First-principles data

At the r²SCAN level, monoclinic CaY5Se6(10-1) (No. 12) (CaY5Se6-terminated, with CaY5Se6 beneath) shows an electron work function of 2.51 eV.

At the r²SCAN level, the (101) surface of ZrNiGa2 (I4mm) (ending in Ga over 3 Zr) shows an electron work function of 4.04 eV.

At the r²SCAN level, hexagonal ZrIr3B4(11-20) (No. 176) (Zr2B2-terminated, with B beneath) shows an electron work function of 3.64 eV.

According to r²SCAN, hexagonal ScPtIn(11-21) (No. 189) (terminated by a half-occupied layer of Pt, with In beneath) has an electron work function of 4.16 eV.

At the r²SCAN level, cubic HfTaCr4(100) (No. 216) (terminated by a half-occupied layer of Hf, with 2 Cr beneath) shows an electron work function of 3.86 eV.

According to r²SCAN, the (001) surface of TmRhGe (Pnma) (ending in Tm over Ge) has an electron work function of 2.87 eV.

According to r²SCAN, orthorhombic CaMg4Au(101) (No. 51) (Mg-terminated, with Ca beneath) has an electron work function of 3.24 eV.

At the r²SCAN level, thiospinel CuCr2S4(111) (Cr-terminated, with Cu beneath) shows an electron work function of 3.77 eV.